DFT results

r2SCAN meta-GGA run on Fe2NiSi (F-43m) finished: normalized volume derivative of the magnetic moment, (V/M)(dM/dV) = 0.57, bulk modulus = 210 GPa
r2SCAN meta-GGA run on La₂AlSn (Amm2, orthorhombic) finished: normalized volume derivative of the magnetic moment, (V/M)(dM/dV) = -0.04, bulk modulus = 55.0 GPa